Relaxed structures from a DFT study of Ni on Si's site at the perfect 60° dislocation in Si (Fd-3m)

They can include metastable forms and reference structures, such as a clean host or a free molecule. Learned potentials proposed many of the starting structures, and made any amorphous part.

The defect in the dipole's cell (NiSi575, charge -2), relaxed in r2SCAN:
576
Lattice="18.2425 -18.9558 -1.0481 21.6862 18.9558 0.6063 0 0 15.3992" pbc="T T T"
Si 23.927 -0.368 -0.222
Si 26.103 0.508 -0.235
Si 17.63 -2.761 -0.067
Si 19.841 -16.2 0.01
Si 22.118 -15.39 0.02
Si 20.066 -6.708 0.045
Si 22.28 -5.902 0.042
Si 15.479 -3.6 0.002
Si 22.132 -3.535 -0.045
Si 24.348 -2.709 -0.029
Si 15.504 -15.439 0.068
Si 15.656 -13.088 0.134
Si 22.291 -13.023 0.069
Si 24.559 -12.254 0.107
Si 17.861 -12.248 0.087
Si 17.906 -9.888 0.103
Si 24.61 -9.859 0.103
Si 20.117 -9.073 0.078
Si 13.502 -6.838 0.144
Si 26.863 -6.623 0.112
Si 15.644 -5.953 0.084
Si 29.127 -3.254 0.125
Si 11.29 -3.183 0.141
Si 13.547 -9.158 0.175
Si 26.861 -9.054 0.159
Si 29.107 -5.723 0.173
Si 11.347 -9.892 0.342
Si 10.883 -0.933 0.326
Si 31.559 -2.622 0.376
Si 9.124 -6.149 0.478
Si 38.796 -0.432 0.516
Si 32.263 -0.314 0.492
Si 34.533 0.389 0.529
Si 6.908 -6.791 0.598
Si 9.133 -3.861 0.585
Si 34.972 2.723 0.733
Si 4.97 -2.74 0.754
Si 30.803 3.847 0.919
Si 33.037 6.756 0.886
Si 5.418 -0.405 0.968
Si 7.694 0.316 1.034
Si 1.136 0.418 0.973
Si 30.818 6.129 1.014
Si 8.399 2.624 1.131
Si 28.603 9.855 1.132
Si 29.23 0.774 1.242
Si 28.69 3.024 1.274
Si 10.838 3.292 1.337
Si 10.844 5.747 1.291
Si 26.474 6.758 1.286
Si 13.088 9.063 1.31
Si 26.414 9.091 1.279
Si 24.292 13.067 1.344
Si 17.678 5.909 1.425
Si 24.306 5.941 1.382
Si 13.093 6.637 1.354
Si 19.889 6.707 1.421
Si 19.835 9.069 1.395
Si 15.341 9.86 1.371
Si 22.045 9.877 1.369
Si 22.086 12.236 1.392
Si 15.388 12.252 1.374
Si 17.657 13.015 1.413
Si 24.437 15.42 1.417
Si 15.622 2.723 1.487
Si 22.317 2.75 1.525
Si 17.831 3.544 1.504
Si 24.46 3.596 1.468
Si 17.824 15.381 1.467
Si 20.1 16.187 1.477
Si 13.974 -0.46 1.668
Si 20.574 -0.405 1.702
Si 16.114 0.386 1.654
Si 22.764 0.413 1.693
Si 27.254 -0.286 1.759
Si 18.776 -15.398 1.948
Si 18.767 -3.562 1.872
Si 25.564 -3.489 1.932
Si 14.374 -2.811 1.922
Si 20.955 -2.753 1.858
Si 16.545 -16.246 1.973
Si 18.949 -13.038 2.002
Si 21.184 -12.229 1.995
Si 21.234 -9.862 2.003
Si 16.809 -9.097 2.035
Si 23.47 -9.068 2.018
Si 16.748 -6.743 2.008
Si 23.434 -6.688 1.979
Si 18.933 -5.922 1.962
Si 25.668 -5.873 2.015
Si 12.359 -3.909 2.045
Si 27.804 -2.608 1.994
Si 14.601 -12.266 2.07
Si 14.626 -9.929 2.095
Si 27.981 -9.911 2.104
Si 30.233 -6.606 2.126
Si 12.435 -6.193 2.121
Si 32.522 -5.884 2.25
Si 10.242 -9.17 2.305
Si 32.652 -3.503 2.297
Si 10.229 -6.868 2.365
Si 34.988 -2.769 2.358
Si 31.295 0.682 2.377
Si 5.859 -5.963 2.547
Si 8.112 -2.951 2.546
Si 35.521 -0.444 2.454
Si 37.78 0.375 2.466
Si 5.921 -3.632 2.646
Si 33.995 3.608 2.683
Si 10.836 -0.899 2.773
Si 31.791 2.942 2.775
Si 34.082 5.938 2.78
Si 2.18 -0.396 2.9
Si 4.461 0.417 2.937
Si 8.555 -0.666 2.955
Si 4.96 2.75 2.993
Si 29.725 6.828 2.981
Si 29.699 9.13 3.037
Si 7.3 3.475 3.057
Si 7.428 5.866 3.089
Si 27.573 6.002 3.207
Si 9.712 6.608 3.192
Si 11.965 9.913 3.213
Si 25.32 9.913 3.2
Si 25.341 12.247 3.246
Si 12.146 2.624 3.316
Si 27.672 3.666 3.3
Si 14.284 5.875 3.299
Si 21.013 5.916 3.349
Si 16.519 6.688 3.337
Si 23.198 6.732 3.305
Si 16.479 9.067 3.305
Si 23.138 9.084 3.286
Si 18.716 9.855 3.32
Si 18.764 12.222 3.335
Si 21.001 13.028 3.328
Si 18.996 2.748 3.449
Si 25.566 2.792 3.4
Si 14.393 3.492 3.376
Si 21.178 3.557 3.43
Si 21.173 15.387 3.391
Si 23.411 16.224 3.371
Si 12.684 0.302 3.495
Si 17.234 -0.422 3.616
Si 19.403 0.402 3.6
Si 23.942 -0.39 3.66
Si 26.11 0.484 3.667
Si 15.491 -3.602 3.847
Si 22.12 -3.549 3.806
Si 17.64 -2.766 3.788
Si 24.336 -2.737 3.825
Si 19.841 -16.199 3.863
Si 15.498 -15.44 3.911
Si 22.114 -15.385 3.871
Si 22.287 -13.021 3.919
Si 17.862 -12.253 3.937
Si 20.113 -9.08 3.927
Si 20.06 -6.716 3.892
Si 15.646 -5.958 3.938
Si 22.273 -5.916 3.891
Si 11.213 -3.001 3.855
Si 15.654 -13.084 3.976
Si 24.555 -12.255 3.955
Si 17.903 -9.892 3.954
Si 24.604 -9.865 3.952
Si 26.857 -9.067 4.011
Si 13.517 -6.876 4.047
Si 26.85 -6.643 3.964
Si 29.099 -5.759 4.029
Si 29.097 -3.311 3.979
Si 13.554 -9.187 4.054
Si 11.347 -9.911 4.197
Si 31.524 -2.654 4.209
Si 9.133 -6.099 4.318
Si 32.136 -0.333 4.296
Si 6.916 -6.754 4.444
Si 9.126 -3.798 4.411
Si 38.811 -0.441 4.379
Si 34.455 0.395 4.363
Si 4.994 -2.743 4.62
Si 34.958 2.724 4.576
Si 33.034 6.735 4.74
Si 1.127 0.422 4.823
Si 30.826 3.777 4.777
Si 5.515 -0.417 4.861
Si 30.818 6.077 4.863
Si 7.862 0.293 4.973
Si 8.429 2.629 4.991
Si 28.602 9.892 4.982
Si 10.848 5.751 5.145
Si 26.442 6.834 5.097
Si 26.401 9.15 5.107
Si 10.852 3.299 5.195
Si 24.303 5.943 5.223
Si 13.096 6.638 5.204
Si 13.088 9.063 5.16
Si 19.834 9.07 5.246
Si 15.343 9.854 5.224
Si 22.045 9.882 5.218
Si 15.391 12.243 5.228
Si 22.087 12.241 5.244
Si 24.3 13.058 5.199
Si 15.61 2.724 5.333
Si 28.734 2.963 5.278
Si 24.453 3.589 5.308
Si 17.673 5.907 5.275
Si 19.887 6.706 5.271
Si 17.659 13.008 5.265
Si 17.83 15.369 5.322
Si 24.453 15.417 5.279
Si 20.102 16.18 5.329
Si 22.306 2.753 5.365
Si 17.824 3.539 5.352
Si 13.843 -0.504 5.489
Si 20.557 -0.412 5.541
Si 16.012 0.375 5.485
Si 22.721 0.41 5.525
Si 18.766 -3.57 5.727
Si 20.949 -2.759 5.709
Si 27.261 -0.32 5.662
Si 16.534 -16.244 5.822
Si 18.771 -15.404 5.801
Si 21.18 -12.235 5.848
Si 23.425 -6.699 5.831
Si 18.936 -5.928 5.814
Si 12.289 -3.741 5.808
Si 25.55 -3.504 5.787
Si 14.377 -2.814 5.759
Si 18.945 -13.044 5.855
Si 14.613 -12.285 5.927
Si 21.229 -9.868 5.855
Si 16.811 -9.099 5.887
Si 23.465 -9.078 5.87
Si 16.752 -6.744 5.86
Si 12.389 -6.067 5.937
Si 25.659 -5.885 5.869
Si 27.797 -2.639 5.852
Si 14.64 -9.957 5.956
Si 27.98 -9.912 5.957
Si 30.233 -6.616 5.984
Si 10.246 -9.15 6.145
Si 32.52 -5.883 6.098
Si 32.646 -3.497 6.141
Si 10.221 -6.846 6.204
Si 34.985 -2.768 6.202
Si 35.489 -0.438 6.286
Si 37.763 0.377 6.306
Si 31.391 0.642 6.276
Si 5.874 -5.954 6.406
Si 8.174 -2.95 6.421
Si 29.108 0.879 6.391
Si 5.965 -3.621 6.512
Si 34.023 3.61 6.546
Si 31.832 2.931 6.646
Si 34.091 5.938 6.634
Si 2.152 -0.394 6.74
Si 4.417 0.427 6.752
Si 4.956 2.754 6.838
Si 29.72 6.843 6.812
Si 8.758 -0.723 6.914
Si 7.299 3.488 6.899
Si 7.426 5.874 6.936
Si 29.706 9.144 6.873
Si 27.512 6.166 7.032
Si 9.712 6.611 7.042
Si 27.583 3.884 7.078
Si 23.197 6.738 7.148
Si 23.139 9.089 7.133
Si 11.966 9.909 7.067
Si 25.328 9.904 7.067
Si 25.355 12.244 7.106
Si 12.149 2.592 7.176
Si 25.565 2.797 7.231
Si 14.39 3.482 7.23
Si 14.282 5.869 7.152
Si 21.014 5.915 7.198
Si 16.516 6.684 7.189
Si 16.478 9.063 7.158
Si 18.715 9.853 7.173
Si 18.762 12.22 7.19
Si 20.997 13.026 7.181
Si 21.163 15.384 7.245
Si 23.396 16.223 7.216
Si 18.992 2.747 7.296
Si 21.175 3.555 7.276
Si 17.219 -0.42 7.435
Si 12.75 0.276 7.421
Si 19.395 0.4 7.436
Si 23.826 -0.399 7.494
Si 25.964 0.446 7.478
Si 17.628 -2.762 7.632
Si 19.836 -16.204 7.718
Si 22.114 -15.394 7.726
Si 20.056 -6.72 7.747
Si 22.267 -5.92 7.743
Si 15.478 -3.6 7.702
Si 22.112 -3.555 7.657
Si 24.32 -2.734 7.673
Si 15.505 -15.444 7.775
Si 15.655 -13.092 7.839
Si 22.287 -13.028 7.772
Si 17.859 -12.253 7.791
Si 24.556 -12.262 7.81
Si 17.901 -9.894 7.806
Si 24.603 -9.868 7.805
Si 20.111 -9.083 7.78
Si 13.502 -6.838 7.844
Si 26.85 -6.643 7.817
Si 15.645 -5.954 7.784
Si 29.102 -3.304 7.836
Si 11.291 -3.181 7.841
Si 13.548 -9.158 7.875
Si 26.856 -9.068 7.863
Si 29.1 -5.755 7.883
Si 11.348 -9.89 8.041
Si 10.885 -0.932 8.025
Si 31.539 -2.645 8.062
Si 9.125 -6.145 8.181
Si 38.777 -0.431 8.245
Si 32.228 -0.343 8.201
Si 34.503 0.383 8.246
Si 6.908 -6.785 8.301
Si 9.135 -3.858 8.286
Si 34.972 2.716 8.439
Si 4.97 -2.741 8.456
Si 30.81 3.834 8.6
Si 33.039 6.759 8.581
Si 5.42 -0.405 8.669
Si 7.696 0.315 8.735
Si 1.125 0.413 8.69
Si 30.822 6.12 8.698
Si 29.049 0.921 8.839
Si 8.399 2.623 8.831
Si 28.599 9.863 8.836
Si 28.641 3.17 8.986
Si 10.839 3.292 9.037
Si 10.844 5.747 8.992
Si 26.439 6.815 9.007
Si 13.088 9.061 9.012
Si 26.398 9.133 8.992
Si 24.295 13.061 9.045
Si 24.442 3.601 9.135
Si 17.678 5.909 9.125
Si 24.291 5.948 9.072
Si 13.094 6.635 9.055
Si 19.89 6.707 9.12
Si 19.835 9.069 9.095
Si 15.342 9.859 9.076
Si 22.046 9.877 9.069
Si 22.086 12.236 9.093
Si 15.387 12.253 9.083
Si 17.656 13.017 9.12
Si 24.439 15.416 9.118
Si 15.621 2.723 9.187
Si 22.3 2.752 9.215
Si 17.83 3.544 9.203
Si 17.819 15.383 9.181
Si 20.097 16.187 9.185
Si 13.975 -0.461 9.37
Si 20.535 -0.411 9.408
Si 27.181 -0.284 9.423
Si 16.116 0.386 9.356
Si 22.707 0.412 9.403
Si 18.76 -3.568 9.575
Si 25.553 -3.486 9.632
Si 14.374 -2.813 9.623
Si 20.945 -2.757 9.56
Si 16.532 -16.248 9.687
Si 18.767 -15.4 9.654
Si 18.946 -13.04 9.706
Si 21.181 -12.23 9.698
Si 21.232 -9.863 9.705
Si 16.803 -9.103 9.737
Si 23.468 -9.07 9.72
Si 16.743 -6.749 9.71
Si 23.43 -6.69 9.681
Si 18.927 -5.928 9.664
Si 25.663 -5.872 9.717
Si 12.36 -3.911 9.745
Si 27.792 -2.596 9.691
Si 14.588 -12.276 9.772
Si 14.618 -9.938 9.797
Si 27.98 -9.914 9.809
Si 30.231 -6.614 9.836
Si 12.435 -6.194 9.821
Si 10.241 -9.172 10.004
Si 32.513 -5.874 9.956
Si 32.629 -3.486 10.007
Si 31.142 0.688 10.016
Si 10.229 -6.87 10.066
Si 34.965 -2.763 10.065
Si 8.113 -2.95 10.248
Si 35.435 -0.428 10.206
Si 37.726 0.38 10.19
Si 5.858 -5.962 10.25
Si 5.923 -3.632 10.348
Si 33.973 3.591 10.379
Si 10.838 -0.9 10.472
Si 31.768 2.908 10.459
Si 34.067 5.922 10.476
Si 2.185 -0.4 10.605
Si 4.465 0.416 10.639
Si 8.558 -0.666 10.655
Si 4.961 2.749 10.696
Si 29.723 6.817 10.671
Si 29.701 9.122 10.733
Si 7.301 3.475 10.759
Si 7.428 5.865 10.791
Si 27.55 6.053 10.914
Si 9.712 6.607 10.894
Si 11.964 9.908 10.918
Si 25.315 9.921 10.922
Si 12.147 2.623 11.017
Si 27.636 3.73 11.005
Si 14.285 5.874 11
Si 16.52 6.687 11.039
Si 23.194 6.73 11.006
Si 16.48 9.065 11.008
Si 23.136 9.083 10.987
Si 18.718 9.853 11.022
Si 18.766 12.219 11.037
Si 25.34 12.252 10.958
Si 21.002 13.025 11.03
Si 18.993 2.746 11.149
Si 25.537 2.825 11.066
Si 14.394 3.491 11.077
Si 21.175 3.558 11.128
Si 21.01 5.916 11.052
Si 21.173 15.384 11.095
Si 23.413 16.221 11.073
Si 12.686 0.302 11.196
Si 17.228 -0.425 11.325
Si 23.911 -0.376 11.347
Si 19.395 0.4 11.315
Si 26.061 0.524 11.322
Si 15.487 -3.61 11.548
Si 22.123 -3.541 11.507
Si 17.635 -2.77 11.49
Si 24.337 -2.714 11.523
Si 19.842 -16.198 11.563
Si 15.47 -15.445 11.617
Si 22.115 -15.382 11.572
Si 22.289 -13.018 11.62
Si 17.853 -12.254 11.638
Si 20.113 -9.078 11.628
Si 20.062 -6.713 11.594
Si 15.638 -5.968 11.64
Si 22.276 -5.907 11.592
Si 11.214 -3.002 11.554
Si 15.643 -13.089 11.679
Si 24.556 -12.251 11.657
Si 17.901 -9.893 11.655
Si 24.606 -9.859 11.653
Si 26.857 -9.06 11.713
Si 13.507 -6.891 11.748
Si 26.851 -6.634 11.665
Si 29.093 -5.75 11.73
Si 29.093 -3.299 11.674
Si 13.537 -9.207 11.754
Si 11.327 -9.945 11.895
Si 31.486 -2.619 11.913
Si 9.133 -6.1 12.018
Si 6.917 -6.759 12.143
Si 9.126 -3.799 12.111
Si 38.805 -0.439 12.074
Si 31.875 -0.254 12.074
Si 34.299 0.413 12.107
Si 4.995 -2.742 12.321
Si 34.919 2.719 12.287
Si 32.999 6.691 12.436
Si 1.124 0.424 12.519
Si 30.76 3.684 12.461
Si 30.778 6.005 12.548
Si 5.522 -0.417 12.56
Si 7.867 0.294 12.673
Si 8.432 2.63 12.692
Si 28.604 9.885 12.681
Si 10.85 5.751 12.846
Si 26.447 6.827 12.829
Si 26.404 9.145 12.825
Si 28.666 2.751 12.856
Si 10.854 3.299 12.895
Si 24.302 5.945 12.927
Si 13.097 6.637 12.905
Si 13.089 9.062 12.862
Si 19.835 9.067 12.948
Si 15.342 9.857 12.924
Si 22.046 9.877 12.921
Si 15.388 12.248 12.929
Si 22.088 12.236 12.946
Si 24.299 13.06 12.907
Si 15.611 2.722 13.035
Si 24.451 3.594 13.005
Si 17.674 5.904 12.977
Si 19.888 6.703 12.975
Si 17.657 13.009 12.964
Si 17.823 15.371 13.02
Si 24.455 15.417 12.982
Si 20.097 16.182 13.027
Si 22.306 2.759 13.065
Si 17.827 3.537 13.055
Si 13.841 -0.507 13.192
Si 27.379 -0.087 13.237
Si 16.01 0.373 13.191
Si 22.741 0.421 13.237
Si 20.571 -0.407 13.253
Si 18.769 -3.568 13.428
Si 20.953 -2.753 13.411
Si 16.532 -16.241 13.516
Si 18.77 -15.397 13.495
Si 21.186 -12.223 13.547
Si 23.451 -6.661 13.53
Si 18.936 -5.926 13.514
Si 12.287 -3.746 13.508
Si 25.599 -3.41 13.479
Si 14.374 -2.817 13.46
Si 27.865 -2.478 13.528
Si 18.949 -13.036 13.552
Si 14.596 -12.292 13.626
Si 21.24 -9.851 13.554
Si 16.806 -9.101 13.585
Si 23.48 -9.051 13.569
Si 16.752 -6.745 13.56
Si 12.385 -6.073 13.636
Si 25.692 -5.823 13.566
Si 14.633 -9.963 13.655
Si 27.982 -9.909 13.656
Si 30.233 -6.606 13.68
Si 10.242 -9.162 13.843
Si 32.516 -5.867 13.794
Si 32.634 -3.476 13.836
Si 10.219 -6.856 13.902
Si 34.977 -2.76 13.895
Si 35.468 -0.428 13.959
Si 37.751 0.382 13.99
Si 5.875 -5.957 14.105
Si 8.173 -2.95 14.121
Si 5.966 -3.623 14.212
Si 31.061 0.679 14.16
Si 33.975 3.593 14.253
Si 34.072 5.922 14.336
Si 2.16 -0.394 14.429
Si 4.423 0.429 14.446
Ni 28.863 1.086 14.382
Si 31.768 2.919 14.372
Si 4.961 2.755 14.535
Si 29.731 6.821 14.505
Si 8.757 -0.724 14.614
Si 7.301 3.49 14.598
Si 7.428 5.876 14.635
Si 29.704 9.126 14.568
Si 27.64 3.74 14.737
Si 27.557 6.059 14.715
Si 9.713 6.614 14.741
Si 23.142 9.084 14.837
Si 11.966 9.915 14.766
Si 25.331 9.901 14.777
Si 25.356 12.242 14.811
Si 12.149 2.592 14.876
Si 25.554 2.821 14.947
Si 14.39 3.481 14.93
Si 14.281 5.867 14.852
Si 21.018 5.914 14.903
Si 16.516 6.683 14.889
Si 23.203 6.731 14.857
Si 16.477 9.062 14.856
Si 18.714 9.852 14.871
Si 18.762 12.218 14.886
Si 20.996 13.024 14.879
Si 21.164 15.382 14.939
Si 23.396 16.227 14.913
Si 19 2.747 15
Si 21.185 3.555 14.984
Si 17.226 -0.419 15.138
Si 12.746 0.274 15.121
Si 19.404 0.401 15.142
